First-principles data

Task: estimate the PBE0-D3(BJ)/SMD//B3LYP-D4 result for Si-H cleavage, SiH(CH<sub>3</sub>)<sub>2</sub>-H cluster for H-rich SiC or SiCO, HF<sub>2</sub>⁻, aqueous (with 3 extra water molecules treated explicitly, 1 mol L⁻¹ etchant, direct pathway involving no adduct) (remark: this method missed its lab check).
Answer: Gibbs free energy of the reactant complex relative to the separated reactants at 25 °C 29.5 kJ/mol, ΔG‡ vs. separated reactants (Si–F formation, Si–H cleavage, H transfer, 25 °C) 89.1 kJ/mol and Gibbs energy ΔG of the post-reactive complex relative to the reactants at infinite separation (25 °C) -35.8 kJ/mol

Task: estimate the LC-ωPBE-D3(BJ)/SMD//B3LYP-D4 result for aqueous HF/H<sub>3</sub>O⁺ cleavage of the Ge–Ge bond in GeH<sub>2</sub>(OH)–GeH<sub>3</sub>, a cluster model for germanium (microsolvated by 3 additional H2O, c(preassociated etchant) = 1 mol/L, direct path without an adduct) (remark: this method missed its lab check).
Answer: Gibbs free energy of the reactant complex relative to the separated reactants at 25 °C 18.2 kJ/mol, Gibbs energy of activation Δ‡G at 25 °C referenced to the separated reactants (Ge–F bond making, Ge–Ge bond breaking, 3 hydrogen transfers) 169.5 kJ/mol and Gibbs energy ΔG of the post-reactive complex relative to the reactants at infinite separation (25 °C) 2.6 kJ/mol

Q: What does LC-ωPBE-D3(BJ)/SMD//B3LYP-D4 give for the Cd-S hydrolysis step in acidic wet etching of CdS (modeled by the Cd(OH)(H<sub>2</sub>O)<sub>2</sub>-SH cluster) with aqueous H<sub>3</sub>O⁺ (hydrolysis reaction, 3 additional explicit waters, etchant concentration 1 mol/L) (remark: this method missed its lab check; includes the metal's uptake of water; the metal may hold too few waters)?
A: The Gibbs free energy of the reactant complex relative to the separated reactants at 25 °C is -43.7 kJ/mol, the Gibbs energy of the transition state relative to the separated reactants (2 Cd-O bonds form and Cd-S breaks, 25 °C) is 11.7 kJ/mol and the Gibbs energy ΔG of the post-reactive complex relative to the reactants at infinite separation (25 °C) is -5.0 kJ/mol.

Task: estimate the ωB97M-V/SMD//B3LYP-D4 result for the aqueous cleavage of the Si-N bond of Si(NH2)3-NH2 (a cluster model of silicon nitride) by acid hydrolysis with H3O⁺ (2 further explicit waters, etchant at 1 mol/L, associative path) (remark: this method missed its lab check).
Answer: Gibbs free energy of the reactant complex relative to the separated reactants at 25 °C -34.4 kJ/mol, free energy of the Si–O bond-forming transition state TS1 relative to the isolated reactants at 25 °C -22.3 kJ/mol, Gibbs free energy of the first intermediate (adduct) relative to the separated reactants at 25 °C -33.1 kJ/mol, Gibbs free energy change from the isolated reactants to the second transition state (involving 3 H transfers) at 25 °C -19.9 kJ/mol, G(INT2, adduct) − G(separated reactants) at 25 °C -103.6 kJ/mol and free energy of the third transition state (Si-N bond breaking) with respect to the isolated reactants at 25 °C -69.0 kJ/mol